We ran r2SCAN with HSE06 band edges on V_O in Mg5ZnO6 (space group C2/m, monoclinic) (on the 8j site with fractional coordinates 0.25, 0.17, 0.25) (remark: further charges may be stable) and found that its FWHM at 300 K of the luminescence from electron capture by a centre of charge +2 is 0.71 eV.
We ran r²SCAN on a neutral S vacancy in ZnNiCr4S8 (space group F-43m) (site 16e at 0.87 0.87 0.87, S-rich) and found that its energy of formation is 2.98 eV.
We ran r²SCAN on Ni_i diffusion in GaSb (zinc-blende, q = 0) and found that its activation energy for 3D migration is 0.46 eV.
We ran HSE06 on the (001) surface of YAgHfS4 (space group Imma, orthorhombic) (top layer Ag, then 2 S, from the bulk band edges) and found that its IP is 5.82 eV.
We ran r²SCAN on the (110) surface of zircon ThGeO4 (top layer 2 O, then ThGe, from the bulk band edges) and found that its electron affinity is 3.07 eV.
We ran r2SCAN with HSE06 band edges on Ni_Mg in MgZn3S4 (space group P-43m, cubic) and found that its emission linewidth at 300 K for hole capture by the -1 charge state is 0.30 eV.
When Sn on In's site in wurtzite InN (space group P63mc) (in equilibrium with the phases into which the crystal would decompose) is calculated with r2SCAN with HSE06 band edges (remark: further charges may be stable; Its formation energy is below zero at every Fermi level, so either the crystal takes up this defect in bulk, or a competing phase that would limit it isn't listed), the E_form (EF at midgap) is -1.07 eV.
We ran r2SCAN+rVV10 on TlCu2TeCl8 (space group P-1) and found that its spontaneous magnetization is 0.039 T.